Computed values

| compound | space group | system | functional | electronic density of states near the Fermi level (within about 0.2 eV) [states/eV per atom] |
|---|---|---|---|---|
| CdSe | Fm-3m | (001) surface, 8.5 Å film | AM05 | 0.171 |
| cadmium tin diphosphide (CdSnP2) | R3m | - | vdW-DF-C09 | 0.132 |